DFT results

HSE06 run on orthorhombic MnNiGe in Pnma finished: electronic density of states near the Fermi level (within about 0.4 eV) = 0.339 states/eV per atom, spin polarisation in the vicinity of the Fermi level = -8.48 %, maximum local spin moment = 3.976 μ_B